Calculated properties

Crystal	Space group	Functional	Result
Sn3Ge3Se3TeS2	Amm2	GGA-PBEsol	mean separation ⟨d⟩ between sulfur and its 6 closest neighbors 2.873 Å
La8O8TeSSe2	C2/m	GGA-PBEsol	mean separation ⟨d⟩ between sulfur and its 6 closest neighbors 3.110 Å; mean separation ⟨d⟩ between tellurium and its 6 closest neighbors 3.154 Å